When LaCo2Ge2 in I4/mmm is calculated with r2SCAN, the lowest optical phonon at the zone centre (negative if imaginary) is 128.6 cm⁻¹.